rev-vdW-DF2 predicts that the reaction AlH(CH<sub>3</sub>)<sub>2</sub>Cl(a) + Cu(a) → Al(CH<sub>3</sub>)<sub>2</sub>Cl(a) + CuH(a) on Al/Cu-terminated (101) θ-CuAl<sub>2</sub> (remark: this method missed its lab check; a bond is so stretched that an adsorbate may be little more than its pieces; the saddle has no imaginary mode on a rigid slab) has a transition-state energy relative to the separately adsorbed reactants of 0.33 eV.
r2SCAN+rVV10 gives ZrCl<sub>4</sub> precursor or reactant on an unpassivated α-Al<sub>2</sub>O<sub>3</sub>(1-102) surface (coverage 0.82 per nm², intact) a shortest bond from adsorbate Cl to surface Al of 2.31 Å, a shortest bond from adsorbate Zr to surface O of 2.11 Å and a largest Δd(Zr-Cl) on adsorption of 0.253 Å.
transition-state theory on HSE06-D3(BJ)//r2SCAN+rVV10 gives the etch step (*N)SiF3 + HF(g) → *NH + SiF4(g) (HF breaking the last Si-N back bond; once the site has reacted with 2 HF) on amorphous Si<sub>3</sub>N<sub>4</sub> functionalized with NH<sub>2</sub> (4.3/nm²) and NH (4.3/nm²) (at the Si that starts bonded to F at 1.57, F at 1.58, F at 1.59 and N at 1.68 Å, whose 1.68 Å bond breaks, 1.16 nm² cell) (remark: r2SCAN+rVV10 missed its lab check on barriers; a higher saddle may lie on the way; its edge-sharing tetrahedra may be unusually reactive; one patch of a glass that a learned potential made; one site of one small amorphous model; the reference surface relaxed to a lower form; the surface is metastable, as it has a lower form) a log₁₀[r(1 Torr, 250 °C)/s⁻¹] for reaction from the gas phase (r per free site) of -7.3, a log₁₀[r(1 Torr, 600 °C)/s⁻¹] for reaction from the gas phase (r per free site) of -3.3, a log10 of the elementary-step rate constant in s⁻¹ from the adsorbed state at T = 25 °C of -17.2, a log10 of the elementary-step rate constant in s⁻¹ from the adsorbed state at T = 250 °C of -4.6 and a log10 of the elementary-step rate constant in s⁻¹ from the adsorbed state at T = 600 °C of 2.2.
harmonic transition-state theory on optB88-vdW//rev-vdW-DF2 gives breakdown of Rh(CH<sub>3</sub>)(PF<sub>3</sub>)<sub>2</sub> already adsorbed on rhodium (100) into Rh(PF<sub>3</sub>)<sub>2</sub>* and CH<sub>3</sub>* (remark: the same calculation in rev-vdW-DF2 missed its lab check on barriers; a ligand is bound by another atom than usual; the barrier may be far too high, as the path may not begin at the reactant's lowest pose) a lg(k<sub>rev</sub>/s⁻¹) at 300 °C, site-normalised, unit coverages of 9.8.
DFT-r2SCAN predicts that a Ga dangling bond (backed by two As and one O) with added O near the interface of Al2O3 on cation-terminated In0.5Ga0.5As(001) (0.4 Å into the In0.5Ga0.5As from interface 1, the upper cation-terminated (001) face of In0.5Ga0.5As against Al2O3) (remark: one site in one model; the site was built around H, so may be tight; a lower structure may be missing; the passivant also bonds to other atoms; not checked against measurements) has an E<sub>b</sub>(O) at constant q = +1 (vs. free O atom, E<sub>b</sub> > 0 means bound) of 4.80 eV, an E<sub>b</sub>(O) at constant q = 0 (vs. free O atom, E<sub>b</sub> > 0 means bound) of 4.40 eV, a binding energy (BE) relative to gas-phase atomic O (E<sub>F</sub> − E<sub>VBM</sub> = 0 in In<sub>0.5</sub>Ga<sub>0.5</sub>As, positive means bound) of 4.80 eV and an O binding energy relative to the gas-phase atom (positive when bound, E<sub>F</sub> midway between the VBM and CBM of In<sub>0.5</sub>Ga<sub>0.5</sub>As) of 4.80 eV.
LC-ωPBE-D3(BJ)/SMD//B3LYP-D4 with no outer waters gives the aqueous conversion of [Ce(CH3O3S)(H2O)8]²⁺ (tricapped trigonal prismatic, doublet, ligand bound by 1 sulfuryl O) to [Ce(CH3O3S)(H2O)7]²⁺ (tricapped trigonal prismatic, doublet, ligand bound by 2 sulfuryl O) (balanced by liquid water; ligand, in any protonation state: methanesulfonate) (remark: not checked against measurements) a standard ΔG at 25 °C of -6.3 kJ/mol.
r2SCAN+rVV10 gives the reaction O-Ni(iPr-amd)* + H2 → O-NiH* + HiPr-amd (co-reactant's ligand exchange; following O-H* + Ni(iPr-amd)2 → O-Ni(iPr-amd)* + HiPr-amd; the grafted Ni is bonded to one O and one OH of the surface; iPr-amd = N,N'-diisopropylacetamidinato) on α-cristobalite SiO2(101) with 4.9 single silanols per nm² (1.63 nm² cell) (remark: the reference surface isn't in its lowest form; the reference surface relaxed to a lower form; the saddle may be that of another motion) a TS distance between the H and N atoms that become bonded of 2.21 Å, a TS distance between the Ni and H atoms that become bonded of 1.64 Å, a transition-state interatomic distance of the H–H bond broken in the reaction of 0.81 Å, a transition-state interatomic distance of the Ni–N bond broken in the reaction, smaller of two values of 1.88 Å, a TS bond length of the longer of the two Ni–N bonds that are cleaved of 2.65 Å and a lower bound on the size of the imaginary frequency along the reaction coordinate at the TS of 74 cm^-1.
TASK on r2SCAN geometries predicts that orthorhombic Pmc2₁ MgZnO<sub>2</sub> with Ge at 2.6×10²¹ cm⁻³ on 12.5% of Zn sites (ordered alloy, periodic array of neutral dopants, at the undoped r2SCAN lattice, site symmetry m, no spin-orbit coupling) (remark: not checked against measurements; the host is distorted throughout the cell; another form is close in energy, and other methods may prefer it) has a mean Ge-p state energy in the conduction band, E − E<sub>VBM</sub> of 6.42 eV, a bottom of the Ge p level in the conduction band (above the valence band edge) of 6.05 eV, a highest energy of the Ge p-derived level in the conduction band, above the VBM of 7.36 eV, a Ge p level filling (conduction band) of 0.0 % and a share on Ge of the Ge p level in the conduction band of 31 %.
DFT-r2SCAN predicts that Si on P's site at the Ga core of the perfect 60° dislocation in GaP (space group F-43m) (Burgers vector 1/2⟨110⟩, line along ⟨110⟩, glide plane (111), core structure: glide set, with a 5/7 ring and a single period, one defect per 15.4 Å of line) has a Si nearest-neighbour distance at the dislocation core (q = -1) of 2.37 Å, a Löwdin charge on Si at the dislocation core in charge state -1 of -0.06 e, a distance of the lowest-energy site from the dislocation core centre, charge state -1 of 3.1 Å and a percentage excess in Voronoi volume, in the pristine core, at its preferred site in charge state -1 of 15.8 %.
r2SCAN+rVV10 gives Bi_5 cluster supported on a WS<sub>2</sub> monolayer (lowest heaped or upright form) a r<sub>min</sub>(Bi-Bi) within the cluster of 2.97 Å, a nearest-neighbor distance to a surface S atom of 3.43 Å, a net Bader charge of the cluster of 0.26 e, a Hirshfeld-partitioned net spin moment on the supported cluster of 0.8 Bohr magnetons and an adhesion energy relative to the free cluster frozen in its supported geometry (positive = bound) of 0.89 eV.
r2SCAN+rVV10 with HSE06 band edges gives Si on Se's site in alpha-GeSe (space group Pnma) (in the growth that favours it most, with chemical potentials relative to the elements of -0.61 eV for Si and -0.45 eV for Se) (remark: not checked against measurements) an energy of formation for net charge +2 with the electron chemical potential at the VBM of 2.40 eV and an energy of formation for net charge +1 with the electron chemical potential at the VBM of 2.70 eV.
LAK on r2SCAN geometries predicts that an O atom (bonded to 3 Ga; 4.00 Å from the defect) (the higher in coupling of 2 such) at interstitial H (charge -1; as a hydroxyl; nearest metals Ga at 2.4 Å, Ga at 2.6 Å, Ga at 3.0 Å, Ga at 3.4 Å and Ga at 3.4 Å) in Ga<sub>2</sub>O<sub>3</sub> (amorphous) (remark: such values missed their lab check; a learned potential made the glass; metals trap two of the electrons; includes a lasting rearrangement of the glass) has a NQCC C_Q for ¹⁷O of 5.81 MHz.
ωB97M-V//ωB97X-D3(BJ) predicts that the product complex of the gas-phase silylation Co(Me-amd)2 + SiH4 → Co(Me-amd)(SiH3) + HMe-amd (quartet; HMe-amd: N,N'-dimethylacetamidine, Me-amd: N,N'-dimethylacetamidinate) (remark: not checked against measurements) has a relative enthalpy at 298 K (vs. separated reactants) of 2.2 kJ/mol.
LAK ΔSCF on r2SCAN geometries predicts that an In atom (with a share of the trapped electrons; neighbours O at 2.12, 2.13, 2.16 and 2.47 Å; nearest metal In at 3.07 Å; 1.64 Å from the defect) at an O vacancy (charge 0; the missing O was bonded to 3 In; nearest metals In at 1.6 Å, In at 2.0 Å, In at 2.1 Å, Zn at 3.6 Å and Zn at 3.6 Å) in amorphous In-Zn oxide (In:Zn = 2:1) (remark: not checked against measurements; a learned potential made the glass) has a core-electron binding energy shift ΔCEBE of In 3d from the In mean in the defect-free film of -0.23 eV.
LAK on r2SCAN geometries predicts that an In atom (neighbours O at 2.09, 2.12, 2.13 and 2.24 Å; H at 2.12 Å; nearest metal Ga at 3.27 Å; 2.12 Å from the defect) at an O vacancy holding one H (charge 0; as H on metal; the missing O was bonded to 3 In and 1 Zn; nearest metals Zn at 1.8 Å, In at 1.9 Å, In at 2.3 Å, In at 2.3 Å and Ga at 3.5 Å) in amorphous InGaZnO4 (remark: a learned potential made the glass; it may ionize in a larger cell; this form is never the stable one in HSE06) has a s-projected atomic spin population (PAW sphere) of 0.011 electrons, a spin-up minus spin-down p occupancy of the atom's PAW sphere of 0.015 electrons and an on-site d spin population (PAW sphere) of 0.004 electrons.
r2SCAN+rVV10 gives a (100) TiO<sub>2</sub>/GeO<sub>2</sub> SL (anatase) (3 and 1 cation planes in turn, stress-free) (remark: not checked against measurements) an energy relative to 0.75 anatase TiO2 + 0.25 rutile GeO2 of 96.8 meV per formula unit.
r2SCAN+rVV10 gives the initially bare rutile TiO<sub>2</sub>(110) surface at HBr coverage of 3.5 nm⁻² (1.15 nm² cell) (remark: a rebuilt layer, which a real surface needn't reach; sensitive to the slab's thickness) a shift of the vacuum level from the unmodified surface, relative to the potential deep in the slab of 0.53 eV.
DFT-HSE06 predicts that a bismuth atom occupying an indium lattice site in zinc-blende indium phosphide (in its lowest form at each charge) has a one third of the trace of the isotropic elastic dipole tensor, Tr(P)/3, in the +2 charge state with the Fermi energy at the valence-band edge (positive if the defect expands the lattice) of 5.1 eV.
r2SCAN on HSE06 geometries gives the complex formed by the fluorine interstitial and a gallium atom occupying a silicon lattice site in 4H-silicon carbide (4H polytype, charge -1, spin 1/2, on the hexagonal site of Si, about C1 symmetry, nucleus: C with 3 Si at 1.85 to 1.87 Å and 1 Ga at 1.93 Å, 3.45 Å from the atom with the most spin) (remark: this charge is never the stable one) a N↑ − N↓ in the atom's Voronoi cell of 0.048 electrons.
DFT-r2SCAN gives an In atom (bonded to 6 O at 2.18 to 2.24 Å) in amorphous InGaZnO_x (In/Ga/Zn molar ratio 2/1/3) (defect-free, quenched sample 4) (remark: such values missed their lab check, which had only other elements; a learned potential made the glass; the sign means little, as η is near 1) a QCC C_Q for In-115 of -131 MHz and an EFG tensor asymmetry of 0.92.
rev-vdW-DF2//r2SCAN+rVV10 predicts that the reaction Hf(C2H5)3* + F* + C2H6(g) → Hf(C2H5)4* + HF(g) at a top Hf atom (originally bonded to 6 F) on amorphous HfOF2 (1.39 nm² cell) (remark: not checked against measurements; one site of one small amorphous model) has an energy change on ligand uptake of 3.06 eV.
transition-state theory on rev-vdW-DF2//r2SCAN+rVV10 gives the ligand transfer F* + AlH(CH3)2 → H* + AlF(CH3)2, which hands H to a top Zr atom (originally bonded to 6 F) on beta-ZrF<sub>4</sub> (-111) (1.80 nm² cell) (remark: r2SCAN+rVV10 missed its lab check on barriers; a higher saddle may lie on the way; a lower path may exist; the products lie above the transition state) a log10 k<sub>ads</sub>→TS (s⁻¹) at 150 °C, adsorbed state as reactant of 6.7, a log10 k<sub>ads</sub>→TS (s⁻¹) at 250 °C, adsorbed state as reactant of 7.9 and a log10 k<sub>ads</sub>→TS (s⁻¹) at 350 °C, adsorbed state as reactant of 8.8.
ωB97X-D3(BJ) predicts that gaseous MgCp(NEt2) (name: (cyclopentadienyl)(diethylamido)magnesium) has a central atom–ligand distance d(Mg–C) of 2.312 Å, a d(Mg–N) of 1.906 Å and an angle subtended at Mg by the cyclopentadienyl ring centre and the N atom of 180 °.
r2SCAN on r2SCAN+rVV10 geometries gives intact adsorbed HNEtMe on clean Cu(111) (coverage 1.14 per nm²) a surface work function in the presence of the adsorbate of 3.65 eV.